DFT results

Within r²SCAN+rVV10, a cubic ZrO2(111)/MgO(100) junction is found to have a work per unit area to separate the interface into two free surfaces of 0.949 J/m², a minimum interfacial distance of 2.11 Å and a potential step due to the interface dipole of 0.932 eV.